First-principles data

formula & space group & system & functional & V/N [Å^3/atom] \\
\hline
scandium telluride Sc$_2$Te & I4/mmm, No. 139 & -1.5% isotropic strain within the (001) plane & DFT (LDA) & 21 \\